compound; functional; remark; dissociation energy at 0 K [eV]
the gas-phase dissociation WCl6⁻ → WCl5 + Cl⁻; ωB97M-V//ωB97X-D3(BJ); not checked against measurements; 2.72